DFT results

At the rev-vdW-DF2 level, the net reaction Rh(CH2CHCH2)3 + 51/2 O3 → Rh + 9 CO2 + 51/2 O2 + 15/2 H2O (solid Rh, all other species gaseous) (remark: this method missed its lab check, putting depositions too far uphill) shows an electronic reaction energy of -87.90 eV, a reaction free energy with each gas at 1 bar (200 °C) of -98.09 eV, a reaction free energy with each gas at 1 bar (300 °C) of -100.31 eV and a reaction free energy with each gas at 1 bar (400 °C) of -102.48 eV.

According to rev-vdW-DF2, the reaction IrF6(g) + 3 CH3CH2OH(g) → Ir(s) + 3 CH3CHO(g) + 6 HF(g) (remark: this method missed its lab check, putting depositions too far uphill) has an electronic reaction energy of -3.34 eV, a reaction free energy with each gas at 1 bar (200 °C) of -7.28 eV, a reaction free energy with each gas at 1 bar (300 °C) of -8.01 eV and a reaction free energy with each gas at 1 bar (400 °C) of -8.74 eV.

At the optB88-vdW//rev-vdW-DF2 level, the overall ALD reaction Mo(C6H6)(CO)3(g) + 6 O2(g) → Mo(s) + 6 CO2(g) + 3 CO(g) + 3 H2(g) (remark: this method missed its lab check, putting depositions too far uphill) shows an electronic reaction energy of -21.39 eV, a reaction free energy with each gas at 1 bar (200 °C) of -24.95 eV, a reaction free energy with each gas at 1 bar (300 °C) of -25.58 eV and a reaction free energy with each gas at 1 bar (400 °C) of -26.22 eV.

According to r²SCAN+rVV10//rev-vdW-DF2, the reaction RuCp2(g) + 1/3 (CH3)3CNH2(g) → Ru(s) + 2 CpH(g) + 1/3 CH3CCH(g) + 1/3 HCN(g) (remark: this method missed its lab check, putting depositions too far uphill) has an electronic reaction energy of 2.15 eV, a reaction free energy with each gas at 1 bar (200 °C) of 0.81 eV, a reaction free energy with each gas at 1 bar (300 °C) of 0.55 eV and a reaction free energy with each gas at 1 bar (400 °C) of 0.31 eV.